formula, space group, system, theory, average volume per atom [Å³/atom]
trigonal HfMoN₂, No. 164, under biaxial strain of +1.6% in the (112̄0) plane, DFT-r2SCAN, 11.1
orthorhombic ordered Sn₀.₄Si₀.₁Ge₀.₅, No. 44, uniaxial strain ∥ [010]: -1.5%, MACE-MPA-0 (machine-learned potential), 27.3